{"formula": "orthorhombic Ag₄Cu intermetallic", "sg": "#71", "xc": "PET-MAD-S 1.6 (machine-learned potential)", "remark": "without LO-TO splitting", "ω_max(Γ) [cm^-1]": 161}
{"formula": "orthorhombic Ti₂Al intermetallic", "sg": "#63", "xc": "hybrid DFT (HSE06)", "calculated bandgap [eV]": 0.00}